DFT results

Mn substituting for Rh at the Σ3 (112)[1-10] symmetric tilt grain boundary in RhAl with the CsCl structure, 1 solute atom per 0.87 nm²; DFT (r2SCAN) (remark: not checked against measurements); Rice-Wang change in work of separation per solute atom, solute at its most stable site on either fracture surface (negative if embrittling) -0.81 eV; segregation-induced change in ideal work of fracture per unit area, solute at its most stable site on either fracture surface -0.15 J m⁻²; energy to transfer the solute from a substitutional site in bulk RhAl to its most stable site on either fracture surface -1.20 eV
clean NiSi(010) (Pnma setting, b the shortest axis), surface Si atom (bonded to 4 Ni and Si, and to Si of the adsorbate; 0.1 Å above the adsorbate-free surface's top heavy atom) beside reacted SiH2Cl2 (split into ClH2Si (on Ni and Si) and Cl (on Si)), surface coverage 0.89 nm⁻²; r²SCAN ΔSCF on r²SCAN+rVV10 geometries (remark: its lab check passed, but had no case like this; the thin slab distorts; the surface is metastable, as it has a lower form; other products may be lower); Si 2p3/2 core-level binding energy (CLBE, Fermi-level reference, aligned to one measured peak) 99.14 eV; EB(Si 2p3/2) − EB(substrate Si 2p3/2) -0.43 eV; initial-state term of ΔEB(Si 2p3/2) relative to the substrate line -0.46 eV; core-hole screening contribution to the Si 2p3/2 BE shift relative to the substrate signal 0.03 eV